formula, symmetry, system, theory, V/N [Å³ per atom]
SnPbCd2Zn4Te8, Pm, +2.4% biaxial strain in the (010) plane, DFT (r2SCAN), 33.7
Li3SrAlTe4, P-43m, +1% biaxial strain in the (001) plane, DFT-PBE, 32.1